Crystal	Symmetry	Method	G-modulus [GPa]	Young's modulus of elasticity [GPa]	Poisson's ratio (μ)	Density ρ [g/cm³]	K [GPa]	Elastic anisotropy index Aᵁ
BaMg2(PO4)2	R-3	r2SCAN meta-GGA	55.7	135	0.21	3.97	65.5	1.1